Calculated properties

O$_{6}$Pb$_{2}$RuTa in P4/mmm, biaxially strained by +2% in the (110) plane
functional: r²SCAN+rVV10
magnetic moment: 0.10 μB per atom